{"compound": "Ge3Si", "space_group": "R3m", "system": "Sb substituting for Ge (next to 4 Ge), 1 in 21", "method": "r²SCAN", "remark": "doubtful: it includes the strain energy of another functional's geometry", "ΔE_sub [eV]": 1.08}
{"compound": "FeRh", "system": "(110)-cut slab, thickness of about 11 Å, with substitution of the outermost Fe by In", "method": "PBEsol", "density of states within about 0.2 eV of the Fermi energy [states/eV per atom]": 0.689, "degree of spin polarisation around E_F [%]": -44.73, "highest spin magnetic moment among all atomic sites [μB]": 3.233}
{"compound": "AlNi", "system": "(11-20)-cut slab, t_film ≈ 8 Å, surface ∥ parent {110}_cubic, outermost Al → In", "method": "rev-vdW-DF2", "work function Φ [eV]": 4.43}
{"compound": "1T-SnSe2", "space_group": "P-3m1", "system": "sheet, 2 layers", "method": "HSE06", "computed electronic band gap [eV]": 1.28, "lab value": "SnSe2 (P-3m1): band gap = 1.0 eV (n-type)"}
{"compound": "Al3B2GaN6", "space_group": "P31m, #157", "method": "PET-MAD-S 1.6 (machine-learned potential)", "cell volume per atom [A^3/atom]": 8.9}
{"compound": "Mo", "system": "(110) film, about 9 Å thick, with W for the outermost Mo", "method": "rSCAN", "density of states within about 0.2 eV of the Fermi energy [states/eV per atom]": 0.661}
{"compound": "NTi(110)", "system": "slab thickness = 8.9 Å", "method": "PBEsol", "work function Φ [eV]": 3.14, "lab value": "NTi (Fm-3m): work function = 4.6 eV"}
{"compound": "Ag6AsO8Sb", "space_group": "P23, #195", "method": "LDA", "formation energy per atom [eV atom⁻¹]": -0.61}
{"compound": "CdTe", "system": "(110)-cut slab, thickness of about 14 Å, with substitution of the outermost Te by Se", "method": "MS2", "conduction band minimum below the vacuum level [eV]": 4.18}
{"compound": "SSeW", "system": "neutral missing Se atom (v_Se) in a sheet, supercell size: 36 atoms", "method": "HSE06@PBE", "remark": "doubtful", "valence band maximum below the vacuum level [eV]": 5.36}
{"compound": "rocksalt HfN", "space_group": "Fm-3m, #225", "system": "S substitutional on N (S_N), site fraction 1/16", "method": "PBEsol", "cell length a [Å]": 4.552, "doped-site bond distance d_avg, averaged over the 6 nearest neighbours [Å]": 2.437, "relative change in volume per atom [%]": 3.002}
{"compound": "Ag6SbSn", "space_group": "Pmm2, #25", "system": "Al substitutional on Sn (Al_Sn), site fraction 1/4", "method": "MACE-MPA-0 (machine-learned potential)", "ΔE_sub [eV]": 0.04}
{"compound": "InS", "space_group": "R3m", "system": "sheet, 1 layer", "method": "PBE+D3(BJ)", "conduction band minimum below the vacuum level [eV]": 4.55}
{"compound": "pyrite-type PtSb2", "space_group": "Pa-3, #205", "system": "neutral native Sb interstitial (Sb_i), supercell of 48 atoms, under antimony-rich conditions", "method": "PBE", "E_form [eV]": 3.94}
{"compound": "MgO2Zn", "space_group": "P-4m2, #115", "system": "neutral missing Zn atom (v_Zn), supercell size: 32 atoms", "method": "HSE06", "computed maximum gap around the Fermi energy [eV]": 2.704, "computed E_LUMO − E_HOMO [eV]": 0.000, "total spin magnetic moment of the cell [μB]": 2, "highest spin magnetic moment among all atomic sites [μB]": 0.379, "lab value": "Mg0.5Zn0.5O (alloy): band gap = 4.5 eV (film)"}
{"compound": "Al2TaTi", "space_group": "C2/m, #12", "system": "neutral missing Ti atom (v_Ti) (next to 8 Al, 2 Ta and 2 Ti), supercell size: 36 atoms", "method": "PBE", "density of states within about 0.4 eV of the Fermi energy [states/eV per atom]": 0.642}
{"compound": "S3SeSn2", "system": "atomically thin sheet", "method": "HSE06@PBE", "valence band maximum below the vacuum level [eV]": 6.66}
{"compound": "NaPb3", "space_group": "Pm-3m, #221", "system": "In substitutional on Pb (In_Pb), 16.7% In substitution", "method": "PBEsol", "cell length a [Å]": 4.817, "doped-site bond distance d_avg, averaged over the 12 nearest neighbours [Å]": 3.406, "relative change in volume per atom [%]": -2.056}
{"compound": "Pb2STe(110)", "space_group": "P4/mmm, #123", "system": "slab thickness = 12.6 Å", "method": "PBE", "surface energy γ [J/m2]": 0.05}
{"compound": "Ge2BiSbTeSe4", "space_group": "Cm", "method": "PET-MAD-S 1.6 (machine-learned potential)", "highest zone-center phonon frequency of the computed cell [cm-1]": 202.8}
{"compound": "NbV(010)", "space_group": "Cmmm, #65", "system": "slab thickness = 18.6 Å", "method": "LDA (VWN)", "computed electronic band gap [eV]": 0.00}
{"compound": "Sb2SeTe2", "system": "sheet", "method": "PBEsol", "cell length a [Å]": 4.162, "distance between the outermost atomic planes [Å]": 7.216}
{"compound": "CSi3", "space_group": "Imm2, #44", "system": "neutral H interstitial defect (H_i), supercell size: 40 atoms", "method": "PBEsol", "density of states within about 0.4 eV of the Fermi energy [states/eV per atom]": 0.111}
{"compound": "Al3AsPSb", "space_group": "P3m1, #156", "system": "Se substitutional on P (Se_P), site fraction 1/4", "method": "r²SCAN", "cell length a [Å]": 4.117, "length of lattice vector c [Å]": 9.975, "doped-site bond distance d_avg, averaged over the 4 nearest neighbours [Å]": 2.602, "relative change in volume per atom [%]": 1.210}